Task: estimate the r2SCAN on HSE06 geometries result for a N-on-Ga antisite defect in GaN (charge -1, spin 1/2, about Cs symmetry, nucleus: Ga with 4 N at 1.86 to 1.97 Å, 3.45 Å from the atom with the most spin).
Answer: quadrupole coupling eQVzz/h of ⁶⁹Ga -25.9 MHz and net spin on the atom (in its Voronoi cell) 0.001 electrons

Task: estimate the HSE06 result for Mn substituting for Ga in beta-Ga2O3 in C2/m, No. 12 (charge 0, spin 2, on the Ga site with 6 O at a mean 2.00 Å, about C1 symmetry, nucleus: Ga with 6 O at 1.90 to 2.13 Å, 3.06 Å from the atom with the most spin).
Answer: quadrupole coupling eQVzz/h of ⁶⁹Ga 11.5 MHz, field-gradient asymmetry η 0.73, net spin on the atom (in its Voronoi cell) 0.003 electrons, net s spin on the atom (in its PAW sphere) 0.002 electrons and net p spin on the atom (in its PAW sphere) 0.001 electrons